Calculated properties

- bare Ru(0001) versus amorphous HfO2 with 6.7 OH per nm², initial uptake of tricarbonyl(trimethylenemethane)ruthenium after the inhibitor acetic acid (100 Pa; a full layer wherever it stays), precursor at 10 Pa: transition-state theory on rev-vdW-DF2//r2SCAN+rVV10 (no better than guessing on published processes) (remark: this method missed its lab check on sticking probabilities; first steps on ideal surfaces, not a film's selectivity; one patch of a glass that a learned potential made; this approach missed its lab check on selectivity; uptake on HfO2 may be too high; uptake on Ru(0001) is rough) log10 of the uptake rate on Ru(0001) over that on HfO2 (150 °C) -8.4, log10 of the uptake rate on Ru(0001) over that on HfO2 (250 °C) -6.9, log10 of the uptake rate on Ru(0001) over that on HfO2 (350 °C) -5.9